Simulation summary

gas-phase ligand exchange between ScBr$_{3}$ and AlI$_{3}$ to form ScBr$_{2}$I and AlBrI$_{2}$
functional: PBE0-D3(BJ)//ωB97X-D3(BJ)
remark: not checked against measurements
reaction enthalpy ΔH$_{r}$ (298 K): 3.5 kJ mol⁻¹

the gas-phase reaction Cd(OEt)2 → CdH(OEt) + MeCHO
functional: ωB97M(2)//PBE0-D3(BJ)
remark: not checked against measurements
ΔrH(298 K): 48.8 kJ mol⁻¹